{"formula": "reaction PhEt* + O* → cyclo[C(CH2CH2)CHCHCHCHCH]* + OH* on Ru(10-15)", "case": "PhEt: ethylbenzene", "xc": "optB88-vdW//rev-vdW-DF2", "remark": "the same calculation in rev-vdW-DF2 missed its lab check", "reaction barrier referenced to the separately adsorbed reactants [eV]": 1.58}
{"formula": "H abstraction from NH3* by Me-amd* yielding NH2* and HMe-amd* on the (111) surface of iridium", "case": "HMe-amd: N,N'-dimethylacetamidine, Me-amd: N,N'-dimethylacetamidinate", "xc": "rev-vdW-DF2", "remark": "this method missed its lab check", "reaction barrier referenced to the separately adsorbed reactants [eV]": 0.85}
{"formula": "reaction Mo((CH3)3CN)2(N(CH3)2)2* + O* → Mo((CH3)3CN)2(CH3NCH2)(N(CH3)2)* + OH* on Mo(110) precovered with 9.1 O per nm²", "case": "slab cell with a surface area of 1.75 nm²", "xc": "RPBE//rev-vdW-DF2", "remark": "the layer rearranges into a higher form than its reference, and a lower one may exist", "reaction barrier referenced to the separately adsorbed reactants [eV]": 1.44}
{"formula": "the reaction CH2CC* + O* → CHCC* + OH* on Rh(211)", "xc": "RPBE//rev-vdW-DF2", "reaction barrier referenced to the separately adsorbed reactants [eV]": 1.55}